Relaxed structures from a DFT study of Al(N(CH3)2)2Cp adsorbed on Al-terminated NiAl(100)

They can include metastable forms and reference structures, such as a clean host or a free molecule. Learned potentials proposed many of the starting structures, and made any amorphous part.

A slab (Al73C9H17N2Ni54), relaxed in rev-vdW-DF2 with the first 72 atoms held:
155
Lattice="12.2214 0 0 0 12.2214 0 0 0 27.5" pbc="T T F"
Al 2.037 0 6
Al 6.111 0 6
Al 10.184 0 6
Al 0 2.037 6
Al 4.074 2.037 6
Al 8.148 2.037 6
Al 2.037 4.074 6
Al 6.111 4.074 6
Al 10.184 4.074 6
Al 0 6.111 6
Al 4.074 6.111 6
Al 8.148 6.111 6
Al 2.037 8.148 6
Al 6.111 8.148 6
Al 10.184 8.148 6
Al 0 10.184 6
Al 4.074 10.184 6
Al 8.148 10.184 6
Ni 0 0 7.44
Ni 4.074 0 7.44
Ni 8.148 0 7.44
Ni 2.037 2.037 7.44
Ni 6.111 2.037 7.44
Ni 10.184 2.037 7.44
Ni 0 4.074 7.44
Ni 4.074 4.074 7.44
Ni 8.148 4.074 7.44
Ni 2.037 6.111 7.44
Ni 6.111 6.111 7.44
Ni 10.184 6.111 7.44
Ni 0 8.148 7.44
Ni 4.074 8.148 7.44
Ni 8.148 8.148 7.44
Ni 2.037 10.184 7.44
Ni 6.111 10.184 7.44
Ni 10.184 10.184 7.44
Al 2.037 0 8.881
Al 6.111 0 8.881
Al 10.184 0 8.881
Al 0 2.037 8.881
Al 4.074 2.037 8.881
Al 8.148 2.037 8.881
Al 2.037 4.074 8.881
Al 6.111 4.074 8.881
Al 10.184 4.074 8.881
Al 0 6.111 8.881
Al 4.074 6.111 8.881
Al 8.148 6.111 8.881
Al 2.037 8.148 8.881
Al 6.111 8.148 8.881
Al 10.184 8.148 8.881
Al 0 10.184 8.881
Al 4.074 10.184 8.881
Al 8.148 10.184 8.881
Ni 0 0 10.321
Ni 4.074 0 10.321
Ni 8.148 0 10.321
Ni 2.037 2.037 10.321
Ni 6.111 2.037 10.321
Ni 10.184 2.037 10.321
Ni 0 4.074 10.321
Ni 4.074 4.074 10.321
Ni 8.148 4.074 10.321
Ni 2.037 6.111 10.321
Ni 6.111 6.111 10.321
Ni 10.184 6.111 10.321
Ni 0 8.148 10.321
Ni 4.074 8.148 10.321
Ni 8.148 8.148 10.321
Ni 2.037 10.184 10.321
Ni 6.111 10.184 10.321
Ni 10.184 10.184 10.321
Al 6.111 0.002 11.729
Al 4.076 2.037 11.729
Al 8.14 2.034 11.761
Al 12.211 2.041 11.76
Al 2.025 4.105 11.767
Al 6.108 4.067 11.761
Al 10.179 4.079 11.752
Al 4.066 6.114 11.786
Al 8.153 6.105 11.752
Al 0.031 6.173 11.838
Al 6.114 8.137 11.76
Al 10.247 8.178 11.838
Al 4.029 10.166 11.767
Al 8.179 10.172 11.767
Al 2.018 12.177 11.767
Al 10.188 12.213 11.786
Al 2.002 8.167 11.879
Al 0.019 10.149 11.879
Ni 4.081 0.007 13.129
Ni 2.054 2.024 13.113
Ni 10.179 6.105 13.138
Ni 6.098 10.202 13.113
Ni 6.075 2.001 13.205
Ni 10.169 2.092 13.213
Ni 4.061 4.016 13.207
Ni 8.151 4.077 13.219
Ni 12.167 4.106 13.211
Ni 6.166 6.095 13.213
Ni 8.18 8.094 13.211
Ni 8.09 12.209 13.207
Ni 0.011 0.046 13.279
Ni 4.121 8.158 13.279
Ni 2.049 6.121 13.377
Ni 10.195 10.197 13.378
Ni 2.018 10.165 13.493
Ni 0.123 8.27 13.857
Al 2.112 0.092 14.575
Al 10.101 0.113 14.58
Al 4.06 2.011 14.62
Al 8.095 2.038 14.595
Al 0.022 2.08 14.6
Al 2.018 4.005 14.57
Al 6.112 4.021 14.594
Al 4.187 6.027 14.58
Al 6.154 8.169 14.601
Al 8.078 10.166 14.571
Al 4.166 10.259 14.575
Al 6.085 12.207 14.62
Al 10.139 4.049 14.699
Al 12.164 6.024 14.744
Al 8.123 6.066 14.699
Al 10.098 8.091 14.743
Al 2.297 8.08 14.834
Al 12.154 10.444 14.834
C 10.124 4.951 16.517
C 9.024 6.051 16.517
Al 0.224 8.371 16.603
C 11.471 5.707 16.663
C 9.781 7.397 16.663
N 2.161 8.029 16.844
N 12.103 10.309 16.844
H 1.761 5.929 16.95
H 10.004 9.908 16.95
H 3.115 9.927 17.086
H 1.78 11.265 17.085
H 12.193 5.102 17.233
H 9.177 8.12 17.233
H 9.963 4.238 17.345
H 8.312 5.89 17.345
C 11.142 7.068 17.328
H 3.41 6.402 17.428
H 10.475 11.557 17.426
C 2.344 6.695 17.472
C 10.77 10.492 17.471
H 0.38 0.018 17.569
H 4.091 8.528 17.569
C 3.068 8.944 17.57
C 0.797 11.216 17.569
H 11.029 6.955 18.428
H 2.03 6.721 18.531
H 10.795 10.18 18.531
H 2.747 9.075 18.619
H 0.929 10.895 18.618

A slab (Al73C9H17N2Ni54), relaxed in rev-vdW-DF2 with the first 72 atoms held:
155
Lattice="12.2214 0 0 0 12.2214 0 0 0 27.5" pbc="T T F"
Al 2.037 0 6
Al 6.111 0 6
Al 10.184 0 6
Al 0 2.037 6
Al 4.074 2.037 6
Al 8.148 2.037 6
Al 2.037 4.074 6
Al 6.111 4.074 6
Al 10.184 4.074 6
Al 0 6.111 6
Al 4.074 6.111 6
Al 8.148 6.111 6
Al 2.037 8.148 6
Al 6.111 8.148 6
Al 10.184 8.148 6
Al 0 10.184 6
Al 4.074 10.184 6
Al 8.148 10.184 6
Ni 0 0 7.44
Ni 4.074 0 7.44
Ni 8.148 0 7.44
Ni 2.037 2.037 7.44
Ni 6.111 2.037 7.44
Ni 10.184 2.037 7.44
Ni 0 4.074 7.44
Ni 4.074 4.074 7.44
Ni 8.148 4.074 7.44
Ni 2.037 6.111 7.44
Ni 6.111 6.111 7.44
Ni 10.184 6.111 7.44
Ni 0 8.148 7.44
Ni 4.074 8.148 7.44
Ni 8.148 8.148 7.44
Ni 2.037 10.184 7.44
Ni 6.111 10.184 7.44
Ni 10.184 10.184 7.44
Al 2.037 0 8.881
Al 6.111 0 8.881
Al 10.184 0 8.881
Al 0 2.037 8.881
Al 4.074 2.037 8.881
Al 8.148 2.037 8.881
Al 2.037 4.074 8.881
Al 6.111 4.074 8.881
Al 10.184 4.074 8.881
Al 0 6.111 8.881
Al 4.074 6.111 8.881
Al 8.148 6.111 8.881
Al 2.037 8.148 8.881
Al 6.111 8.148 8.881
Al 10.184 8.148 8.881
Al 0 10.184 8.881
Al 4.074 10.184 8.881
Al 8.148 10.184 8.881
Ni 0 0 10.321
Ni 4.074 0 10.321
Ni 8.148 0 10.321
Ni 2.037 2.037 10.321
Ni 6.111 2.037 10.321
Ni 10.184 2.037 10.321
Ni 0 4.074 10.321
Ni 4.074 4.074 10.321
Ni 8.148 4.074 10.321
Ni 2.037 6.111 10.321
Ni 6.111 6.111 10.321
Ni 10.184 6.111 10.321
Ni 0 8.148 10.321
Ni 4.074 8.148 10.321
Ni 8.148 8.148 10.321
Ni 2.037 10.184 10.321
Ni 6.111 10.184 10.321
Ni 10.184 10.184 10.321
Al 4.077 6.109 11.74
Al 2.045 8.15 11.745
Al 10.198 0.018 11.782
Al 4.071 2.026 11.778
Al 12.209 2.043 11.813
Al 8.152 2.066 11.79
Al 2.017 4.064 11.761
Al 6.13 4.069 11.78
Al 10.18 4.079 11.802
Al 8.153 6.107 11.796
Al 12.211 6.094 11.752
Al 10.178 8.131 11.777
Al 6.109 8.154 11.772
Al 0.003 10.196 11.761
Al 4.08 10.187 11.776
Al 8.145 10.183 11.766
Al 2.046 12.216 11.784
Al 6.095 12.22 11.778
Ni 8.154 0.008 13.123
Ni 0.033 8.145 13.142
Ni 2.029 2.035 13.242
Ni 6.124 2 13.237
Ni 4.049 4.096 13.182
Ni 2.064 6.109 13.187
Ni 6.067 6.117 13.221
Ni 4.047 8.116 13.205
Ni 8.136 8.194 13.248
Ni 2.055 10.156 13.247
Ni 10.162 10.2 13.214
Ni 10.155 2.059 13.296
Ni 12.191 4.082 13.296
Ni 10.197 6.08 13.342
Ni 6.136 10.212 13.251
Ni 4.088 12.198 13.316
Ni 12.214 12.216 13.259
Ni 8.205 4.08 13.384
Al 0.065 6.17 14.528
Al 4.081 2.067 14.599
Al 2.039 4.068 14.594
Al 6.078 4.06 14.579
Al 4.059 6.099 14.624
Al 8.097 6.181 14.596
Al 2.033 8.133 14.625
Al 6.076 8.16 14.608
Al 10.221 8.172 14.597
Al 4.094 10.133 14.614
Al 12.211 10.143 14.581
Al 2.029 12.207 14.623
Al 0.014 2.01 14.728
Al 8.12 2.004 14.703
Al 8.153 10.186 14.709
Al 6.124 12.211 14.736
Al 10.191 12.207 14.694
Al 10.228 4.088 14.803
C 7.128 0.018 16.513
C 8.218 11.123 16.506
C 7.911 1.362 16.625
C 9.57 11.879 16.609
N 10.341 4.112 16.809
H 0.133 4.82 16.903
Al 10.865 2.198 17.107
H 8.243 3.855 17.108
H 10.339 11.286 17.136
H 7.32 2.097 17.195
H 11.102 6.073 17.2
C 9.259 1.012 17.28
C 11.375 5.014 17.368
H 8.837 5.517 17.383
H 8.068 10.427 17.35
H 6.443 12.104 17.369
C 9.075 4.443 17.509
H 1.385 3.246 17.638
H 1.972 1.685 18.242
H 9.075 0.841 18.369
N 12.098 1.999 18.448
C 1.236 2.498 18.431
H 11.482 4.849 18.455
H 9.168 4.24 18.59
H 0.433 0.077 19.193
H 10.941 0.525 19.433
C 11.966 0.92 19.415
H 1.512 2.965 19.398
H 12.211 1.272 20.437
